Calculated properties

Al<sub>3</sub>B<sub>2</sub>P<sub>5</sub> (R3m) by HSE => calculated min. direct gap 2.200 eV, m<sub>h</sub>* (harmonic average over directions) 0.344 m₀